formula  symmetry  method  shear modulus [GPa]  Young's modulus [GPa]
niobium gallium germanide (NbGaGe)  Fdd2, No. 43  DFT-r2SCAN  102  249
Mg2Be6Te3Se5  Pm  r2SCAN+rVV10  33  85